Calculated properties

1. LuNiGe (lutetium nickel germanide) [Pnma], r2SCAN-relaxed structure, b < a < c: r2SCAN + SOC + Boltzmann transport with a constant mean free path (remark: the same calculation in r2SCAN missed its lab check; so anisotropic that a polycrystal's value can lie far from the mean) apparent carrier concentration from the magnitude of the mean Hall coefficient at 295 K 2.37 ×10²² cm⁻³, 295 K Hall mobility per nm of MFP 1.62 cm² V⁻¹ s⁻¹
2. Zr2Si [I4/mcm], r2SCAN structure: LAK + Boltzmann transport with a constant mean free path (remark: the same calculation in r2SCAN missed its lab check; so anisotropic that a polycrystal's value can lie far from the mean) apparent carrier concentration from the magnitude of the mean Hall coefficient at 295 K 2.06 ×10²² cm⁻³, 295 K Hall mobility per nm of MFP 1.52 cm² V⁻¹ s⁻¹
3. CaRh6As4 [P-6m2], r2SCAN structure: PBEsol + Boltzmann transport with a constant mean free path (remark: the same calculation in r2SCAN missed its lab check) apparent carrier concentration from the magnitude of the mean Hall coefficient at 295 K 28.2 ×10²² cm⁻³, 295 K Hall mobility per nm of MFP 0.116 cm² V⁻¹ s⁻¹
4. bcc strontium, structure optimized with r2SCAN: r2SCAN + SOC + Boltzmann transport with a constant mean free path (remark: the same calculation in r2SCAN missed its lab check) apparent carrier concentration from the magnitude of the mean Hall coefficient at 295 K 7.97 ×10²² cm⁻³, 295 K Hall mobility per nm of MFP 0.294 cm² V⁻¹ s⁻¹
5. Mg3Au intermetallic [P6_3/mmc], structure optimized with r2SCAN: r2SCAN + Boltzmann transport with a constant mean free path (remark: this method missed its lab check) apparent carrier concentration from the magnitude of the mean Hall coefficient at 295 K 2.39 ×10²² cm⁻³, 295 K Hall mobility per nm of MFP 1.76 cm² V⁻¹ s⁻¹
6. C15 LaNi2 [Fd-3m], structure optimized with r2SCAN: LAK + Boltzmann transport with a constant mean free path (remark: the same calculation in r2SCAN missed its lab check) apparent carrier concentration from the magnitude of the mean Hall coefficient at 295 K 2.38 ×10²² cm⁻³, 295 K Hall mobility per nm of MFP 1.60 cm² V⁻¹ s⁻¹
7. Ni3Sn4 intermetallic [C2/m], r2SCAN-optimized geometry with lattice parameters b < c < a: LAK + Boltzmann transport with a constant mean free path (remark: the same calculation in r2SCAN missed its lab check; so anisotropic that a polycrystal's value can lie far from the mean) apparent carrier concentration from the magnitude of the mean Hall coefficient at 295 K 1.76 ×10²² cm⁻³, 295 K Hall mobility per nm of MFP 2.45 cm² V⁻¹ s⁻¹
8. Bi2Ta3S6 (bismuth tantalum sulfide) [P6_3/mcm], structure optimized with r2SCAN: r2SCAN + Boltzmann transport with a constant mean free path (remark: this method missed its lab check) apparent carrier concentration from the magnitude of the mean Hall coefficient at 295 K 0.404 ×10²² cm⁻³, 295 K Hall mobility per nm of MFP 4.36 cm² V⁻¹ s⁻¹
9. YAuAl [Pnma], r2SCAN structure, axes b < a < c: HSE06 + Boltzmann transport with a constant mean free path (remark: the same calculation in r2SCAN missed its lab check; so anisotropic that a polycrystal's value can lie far from the mean) apparent carrier concentration from the magnitude of the mean Hall coefficient at 295 K 3.76 ×10²² cm⁻³, 295 K Hall mobility per nm of MFP 0.919 cm² V⁻¹ s⁻¹
10. CaPd3O4 (calcium palladium oxide) [Pm-3n], structure optimized with r2SCAN: LAK + Boltzmann transport with a constant mean free path (remark: the same calculation in r2SCAN missed its lab check; it has a gap, or nearly one, in some functional, so may be no metal) apparent carrier concentration from the magnitude of the mean Hall coefficient at 295 K 0.283 ×10²² cm⁻³, 295 K Hall mobility per nm of MFP 1.66 cm² V⁻¹ s⁻¹
11. Lu5Si3 (lutetium silicide) [P6_3/mcm], structure optimized with r2SCAN: LAK + Boltzmann transport with a constant mean free path (remark: the same calculation in r2SCAN missed its lab check) apparent carrier concentration from the magnitude of the mean Hall coefficient at 295 K 0.556 ×10²² cm⁻³, 295 K Hall mobility per nm of MFP 3.14 cm² V⁻¹ s⁻¹